Calculations on ordered AlP0.75As0.25 (space group R3m) with MACE-MPA-0 (machine-learned potential) yield a formation energy of -0.59 eV/atom.